Computed values

PET-OMat-S (machine-learned potential) run on NiRhF6 [R-3] finished: volume = 13 Å³ per atom
rVV10 run on Si2H4O2SSe [Pc], P = 1 GPa finished: mean electron effective mass = 0.84 electron masses
r2SCAN+rVV10 run on SbGaSeTe2 [R3m], P = 1 GPa finished: density of states within about 0.2 eV of the Fermi level = 0.122 states/eV per atom
rVV10 run on C10H4N2S2 [P-1], -0.5% biaxial strain in the (010) plane (remark: doubtful) finished: mean electron effective mass = 2.02 electron masses